Simulation summary

- polar orthorhombic (Pca21) ZrO2 with Te on 12.5% of the cation sites, stress-free, one quasi-random Zr28Te4O64 cell: r²SCAN+rVV10 mean net Bader charge of Te 2.47 e, mean net Bader charge of Zr 2.69 e, mean net Bader charge of O -1.33 e
- HBr/Al3Ta(110) (Al-terminated): detailed balance with unit sticking on r²SCAN+rVV10//rev-vdW-DF2 (remark: the same calculation in rev-vdW-DF2 missed its lab check on binding energies) log10 of the rate constant for desorption in s⁻¹ at 200 °C 11.2, log10 of the rate constant for desorption in s⁻¹ at 300 °C 11.6, log10 of the rate constant for desorption in s⁻¹ at 400 °C 11.9
- bare Mo(110), MoOCl4 adsorbed on a full inhibitor layer of 3-hexyne (bound by hexyne → C6H9* + ½ H2; 3.3 per nm²), less one molecule per cell,, 1.54 nm² cell, gas at 10 Pa: transition-state theory on r²SCAN+rVV10 (remark: not checked against measurements; with estimated vibrations) log10 of the equilibrium fractional coverage of the molecular (non-dissociated) precursor state at 400 °C, ignoring its reactions 0.0
- gas-phase reaction HfCpCl3 + SiCl(OSiH3)3 → HfCl4 + Si(OSiH3)3(cyclo[CHCHCHCHCH]), second reactant: a molecular model of a chloride; surface modeled: silica: ωB97X-D3(BJ) length of the new hafnium–chlorine bond in the first reaction product 2.31 Å, MBO(Hf–Cl) for the new bond in the first product 1.17, Hirshfeld charge of Hf in the first product 0.66 e, distance between the newly bonded Si and C atoms in the second product 1.87 Å, second-product Mayer bond order for the newly created Si–C bond 0.98, Hirshfeld atomic charge of silicon at the reaction centre in the second product 0.56 e
- low-density non-crystalline InGaZnO4 (mass density 5.53 g/cm³), O atom (bonded to 1 In, 2 Ga and 1 Zn at 1.94 to 2.23 Å), sample 2, generated by quenching, no defect introduced: r2SCAN meta-GGA (remark: such values missed their lab check; a learned potential made the glass) ¹⁷O C_Q -3.11 MHz, asymmetry parameter η of the electric field gradient tensor 0.82
- gaseous Fe(CO)2(NO)⁻, anion of: dicarbonyl(nitrosyl)iron: ωB97M-V//ωB97X-D3(BJ) (remark: a ground state's spin is unsure; spin-contaminated) 2S+1 (ground state) 1
- cubic iridium (space group Fm-3m, cubic), point defect Co(Ir): RPBE + defect scattering theory (remark: spin-orbit coupling would change it; the functionals differ widely) Δρ0/c in the dilute limit 1.65 μΩ cm per at.%
- reaction cod* + O* → cyclo[CH2CH2CHCHCH2CHCHCH]* + OH* on Cu(111), cod: 1,5-cyclooctadiene: r²SCAN+rVV10//rev-vdW-DF2 (remark: the same calculation in rev-vdW-DF2 missed its lab check) activation energy relative to the separately adsorbed reactants 0.57 eV
- La/Nb co-substituted Pca2₁ ZrO2 (La on 6.25% of cation sites, Nb on 6.25% of cation sites), stress-free, one SQS (Zr28La2Nb2O64), homogeneous switching, polar layers become spacers and spacers become polar: DFT-LDA (remark: not checked against measurements) polarization reversal barrier 25.5 meV per formula unit, energy offset of the reversed-polarization state from the starting state, without dopant migration -2.6 meV per formula unit, spontaneous polarization Ps (half the switched charge along c) 54.5 μC/cm2
- dissociative electron attachment to gas-phase BH3(OH2) giving BH2(OH2)⁻ (a weakly bound complex of fragments) + H: CCSD(T)//ωB97X-D3(BJ) (remark: not checked against measurements) minimum energy thermochemically required for the reaction at 0 K 0.84 eV
- unsupported (110) nanosheet comprising 8 cationic layers of m-HfO2 (P21/c), each face with 1 O exchanged for NH per 38 Å²: LDA on r²SCAN+rVV10 geometries (remark: not checked against measurements; sensitive to the arrangement of H) magnitude of the vacuum-level offset between the two faces 0.00 eV
- a-Si3N4 with 4.3 F/nm² and 4.3 NH/nm², reaction HfCp(NMe2)3 → Hf(C5H5)(NMe2)2* + NMe2* (opening one of the surface's Si-N bonds; HfCp(NMe2)3 = (cyclopentadienyl)tris(dimethylamido)hafnium), slab cell with a surface area of 1.16 nm²: rev-vdW-DF2//r²SCAN+rVV10 (remark: not checked against measurements; its edge-sharing tetrahedra may be unusually reactive; one patch of a glass that a learned potential made; the slab has a lower form) reaction energy with the products still adsorbed, referenced to the separated reactants -0.94 eV